With WC, we obtain for a Sb_{Ti} center in Ba₂ZrTiO₆ in P4mm, No. 99 (sublattice concentration 1/4) (remark: doubtful: the moment doesn't fit the electron count, so bands are partly filled on this k-mesh) a M_tot per cell of 0.749 μB and a largest local magnetic moment (spin contribution) of 0.424 μB.